DFT results

bulk BAs (F-43m) in which 1.56% of the arsenic sites are occupied by oxygen (impurity density 5.7×10²⁰ cm⁻³), neutral dopants in a periodic supercell, undoped r2SCAN lattice parameters, C_2v site symmetry, without SOC by r²SCAN (remark: not checked against measurements; another form is close in energy, and other methods may prefer it) => magnetic moment per dopant 1 μB, magnetic moment on O 0.03 μB, magnetic moment on O's neighbors 0.41 μB
Al-substituted diamond (Fd-3m, Al/(Al+C) = 0.781%, Al content 1.4×10²¹ cm⁻³), periodic neutral impurities, r2SCAN lattice of the undoped host, spin-orbit coupling neglected by LAK on r2SCAN geometries (remark: not checked against measurements; its carriers are neither clearly free nor bound) => magnetic moment per dopant 0.84 μB, magnetic moment on Al 0.08 μB, magnetic moment on Al's neighbors 0.25 μB
substitutionally W-doped Zn₂SnO₄ (P₄₁₂₂) (25% of Sn sites, 3.1×10²¹ cm⁻³), periodic neutral impurities, r2SCAN lattice of the undoped host, spin-orbit coupling neglected by LAK on r2SCAN geometries (remark: not checked against measurements; dopant states pin the Fermi level, so the carrier count is an estimate) => magnetic moment per dopant 1.99 μB, magnetic moment on W 1.56 μB, magnetic moment on W's neighbors 0.08 μB
Si (Fd-3m) with Mn on 1.56% of the Si sites (7.7×10²⁰ cm⁻³), periodic array of neutral dopants, at the undoped r2SCAN lattice, site symmetry -43m, no spin-orbit coupling by r²SCAN (remark: not checked against measurements) => magnetic moment per dopant 3 μB, magnetic moment on Mn 3.51 μB, magnetic moment on Mn's neighbors -0.32 μB
substitutionally Ta-doped Zn₂SnO₄ (P₄₁₂₂) (12.5% of Zn sites, 3.1×10²¹ cm⁻³), neutral dopants periodically arranged on sites of symmetry 1 with 6-fold oxygen coordination, undoped lattice constants from r2SCAN, SOC omitted by TASK on r2SCAN geometries (remark: not checked against measurements; its carriers are neither clearly free nor bound) => magnetic moment per dopant 1 μB, magnetic moment on Ta 0.74 μB, magnetic moment on Ta's neighbors -0.01 μB
ZnSe (F-43m) with In on 6.25% of the Zn sites (1.4×10²¹ cm⁻³), periodic array of neutral dopants, at the undoped r2SCAN lattice, no spin-orbit coupling by HSE06 on r2SCAN geometries (remark: not checked against measurements; unreliable, as the coarse k-mesh may polarize the carriers falsely; its carriers are neither clearly free nor bound) => magnetic moment per dopant 1 μB, magnetic moment on In 0.31 μB, magnetic moment on In's neighbors 0.36 μB
N-substituted 4H-SiC (P63mc, dopant concentration 3.8×10²⁰ cm⁻³, 0.781% of Si positions), periodic neutral impurity centers of C_1h symmetry, pseudo-cubic site with a first shell of 4 C, pristine r2SCAN lattice vectors, non-SOC calculation by r²SCAN (remark: not checked against measurements; another form is close in energy, and other methods may prefer it) => magnetic moment per dopant 1 μB, magnetic moment on N 0.22 μB, magnetic moment on N's neighbors 0.28 μB
2H-MoTe2 (P63/mmc) with Br on 6.25% of the Te sites (1.6×10²¹ cm⁻³), bulk layered crystal, periodic array of neutral dopants, at the undoped r2SCAN+rVV10 lattice, site symmetry m, no spin-orbit coupling by r2SCAN on r2SCAN+rVV10 geometries (remark: not checked against measurements; another form is close in energy, and other methods may prefer it; its carriers are neither clearly free nor bound) => magnetic moment per dopant 0.99 μB, magnetic moment on Br 0.02 μB, magnetic moment on Br's neighbors 1.25 μB